First-principles data

rhombohedral LaIrAs2 (lanthanum iridium arsenide) [R-3m]; PET-OMat-S (machine-learned potential); E_f -0.9 eV/atom
hexagonal intermetallic Mg3Y3AuCu2 [P-62m]; rev-vdW-DF2 (remark: doubtful: it includes the strain energy of another functional's geometry); E_f -0.4 eV/atom
Ta2CSeTe [P3m1]; rev-vdW-DF2; E_f -0.7 eV/atom
Sc4CoRu3C8 [I-42m]; SevenNet-0 (machine-learned potential); E_f -0.3 eV/atom
tetragonal intermetallic Mn4FeCo3Al4 [I4mm]; MACE-MPA-0 (machine-learned potential); E_f -0.3 eV/atom
tetragonal intermetallic TaRh2Zn [I4/mmm]; HSE06 (remark: doubtful: it includes the strain energy of another functional's geometry); E_f -0.8 eV/atom
tetragonal Se3SiY4 [I4/mmm]; SG4 (remark: doubtful: it includes the strain energy of another functional's geometry); E_f -1.7 eV/atom
Li2LaSbO4 [Imma]; PBEsol; E_f -2.2 eV/atom
tetragonal Cu2CdO4 (copper cadmium oxide) [I41/a]; HSE06; E_f -0.6 eV/atom
perovskite-type CdGeO3; PBEsol; E_f -1.4 eV/atom
orthorhombic YPt2Ge (yttrium platinum germanide) [Pnma]; r²SCAN; E_f -1.1 eV/atom
Mo3Ru2Ni [P-6m2]; PBEsol; E_f 0.1 eV/atom
NaN3 [R-3m]; LDA (remark: doubtful: it includes the strain energy of another functional's geometry); E_f -0.3 eV/atom; vs measured: formation enthalpy = 21.7 kJ/mol (298.15 K)
RuPd2NiGe2 [P42/nmc]; LDA (remark: doubtful: it includes the strain energy of another functional's geometry); E_f -0.3 eV/atom
monoclinic Be2SSe4Zn3 [Cm]; HSE06; E_f -0.9 eV/atom
orthorhombic Na3LiS4 (sodium lithium sulfide) [C222]; MACE-MPA-0 (machine-learned potential); E_f -0.8 eV/atom
monoclinic Y6IrRhO14 (yttrium iridium rhodium oxide) [C2]; PBEsol; E_f -2.8 eV/atom
CoNiIn6 [Pmn21]; PET-OMat-S (machine-learned potential); E_f 0.0 eV/atom
tetragonal intermetallic FeCo2Pt [P4/mmm]; r²SCAN (remark: doubtful: it includes the strain energy of another functional's geometry); E_f -0.2 eV/atom
monoclinic Ge2Mg2Se3Te [Cm]; r²SCAN; E_f -0.7 eV/atom
orthorhombic intermetallic Mg3Pd2Au4Zn3 [Imm2]; OFR2 (remark: doubtful: it includes the strain energy of another functional's geometry); E_f -0.5 eV/atom
monoclinic RuPd3Ge4 (ruthenium palladium germanide) [Pm]; revTPSS (remark: doubtful: it includes the strain energy of another functional's geometry); E_f -0.5 eV/atom
tetragonal MgHfPt2As2 (magnesium hafnium platinum arsenide) [I-42d]; optB88-vdW (remark: doubtful: it includes the strain energy of another functional's geometry); E_f -0.8 eV/atom
trigonal Al3GaN2P2 [P3m1]; PBEsol+D3(BJ) (remark: doubtful: it includes the strain energy of another functional's geometry); E_f -0.6 eV/atom